Simulation summary

| crystal | symmetry | case | functional | remark | result |
|---|---|---|---|---|---|
| Hf3ZrN2 | C2/m | neutral H interstitial, 36-atom cell | r2SCAN+rVV10 | - | density of states N(E) averaged over approximately EF ± 0.4 eV 0.574 states/eV per atom |
| CoNiCuSi | F4̄3m | - | EV93 | doubtful | maximum site-projected spin moment 0.329 μB |
| PdIn2 | Fddd | (010) surface, 12.3 Å film | vdW-DF3-opt2 | - | work function φ 4.25 eV |
| MnPt3O8 | - | neutral O vacancy (next to 1 Mn and 2 Pt) in a sheet, 36-atom cell | r2SCAN+rVV10 | not the ground state | E_vac − E_CBM 6.34 eV |
| ordered Ge₀.₈₇₅Si₀.₁₂₅ | Pm | - | PBEsol | - | a 6.873 Å; lattice parameter b 3.980 Å; c 13.09 Å |
| Zr₂Sn(101̄0) | P6₃/mmc | 8.7-Å-thick slab | PBEsol | - | computed band-gap energy 0.00 eV |
| SrMg₂P₂(112̄0) | P3̄m1 | 8.6-Å-thick slab | mBEEF | - | ionisation energy 4.63 eV |
| La2Rh4InSn3 | P-4m2 | neutral In-on-Sn antisite (5-fold site), 30-atom cell | rev-vdW-DF2 | - | density of states N(E) averaged over approximately EF ± 0.4 eV 0.708 states/eV per atom |
| ordered PbS₀.₅Te₀.₅ | Pmc2₁ | substitutional bismuth impurity at the lead site (6-fold site), substitution level 1/16 | HSE06 | - | computed widest gap in the density of states around EF 0.210 eV; computed E_gap (HOMO-LUMO) 0.000 eV |
| ordered Ge₀.₅Si₀.₅O₂(001) | P4̄2₁m | 16.7-Å-thick slab | SevenNet-l3i5 (machine-learned potential) | - | surface energy 2.26 J m⁻² |
| RuIr₃Co₃ | P6₃/m | substitutional iron impurity at the ruthenium site, substitution level 1/4 | r2SCAN | - | density of states N(E) averaged over approximately EF ± 0.4 eV 1.057 states/eV per atom; spin polarization around the Fermi energy -4.75 %; maximum site-projected spin moment 3.152 μB |
| Y₄Mg₆SiGe₃ | P1 | - | PBEsol | - | enthalpy of formation -0.52 eV per atom |
| Ru3CuAl2 | P-3m1 | (11-20) surface, 8.4 Å film | TM | - | density of states N(E) averaged over approximately EF ± 0.2 eV 1.079 states/eV per atom |
| Co₂ZnGe | P4/mmm | substitutional palladium impurity at the cobalt site, substitution level 1/16 | r2SCAN | - | spin polarization around the Fermi energy 3.19 %; total spin magnetic moment of the cell 8.935 μB; maximum site-projected spin moment 0.892 μB |
| NbRuCo | - | (112̄0)-oriented film, thickness t ≈ 8 Å | r2SCAN | - | density of states N(E) averaged over approximately EF ± 0.2 eV 0.744 states/eV per atom |
| FePt₂(001) | I4/mmm | 11.3-Å-thick slab | r2SCAN | - | density of states N(E) averaged over approximately EF ± 0.2 eV 0.613 states/eV per atom; spin polarization around the Fermi energy -40.28 %; maximum site-projected spin moment 3.385 μB |
| Ta4Cr3C7 | R3 | - | HSE03 | - | density of states N(E) averaged over approximately EF ± 0.4 eV 0.134 states/eV per atom; spin polarization around the Fermi energy -36.78 %; maximum site-projected spin moment 2.542 μB |
| Li4OBr2 | I4/mmm | (100) surface, 3.9 Å film | WC | doubtful: it includes the strain energy of another functional's geometry | surface energy 0.36 J m⁻² |
| YInSe₃ | R3̄ | neutral selenium vacancy, 30-atom simulation cell | LDA | - | computed widest gap in the density of states around EF 0.905 eV; computed E_gap (HOMO-LUMO) 0.905 eV |
| CaMg₅Cu₂ | Immm | - | PBEsol | - | density of states N(E) averaged over approximately EF ± 0.4 eV 0.475 states/eV per atom; arithmetic mean of the Voigt and Reuss shear moduli 19.87 GPa; VRH Young's modulus 51.71 GPa; Poisson's ratio (Hill) 0.301; isotropic aggregate VP 4.976 km s⁻¹; transverse sound velocity vt of the polycrystalline aggregate 2.654 km s⁻¹ |
| Sr₂CuO₃ | Immm | substitutional vanadium impurity at the strontium site, substitution level 1/10 | vdW-DF-C09 | doubtful: the cells may be in different spin or electronic states, so their differences needn't come from the stated change | density of states N(E) averaged over approximately EF ± 0.4 eV 0.216 states/eV per atom |
| BaSrFe₂O₆ | P4/mmm | neutral barium vacancy, 40-atom simulation cell | AM05 | - | density of states N(E) averaged over approximately EF ± 0.4 eV 0.350 states/eV per atom; spin polarization around the Fermi energy -21.85 %; maximum site-projected spin moment 2.921 μB |
| Cu₂SnSSe₂(110) | Cmc2₁ | 5.9-Å-thick slab | r2SCAN | - | surface energy 0.36 J m⁻² |
| HfNb₃C₄ | Cmmm | substitutional scandium impurity at the niobium site (site 1 of 2), substitution level 1/12 | HSE06 | - | substitutional energy -0.38 eV |